formula; space group; functional; calculated band gap [eV]
Pt4Al3Ga; Im-3m; r²SCAN; 0.00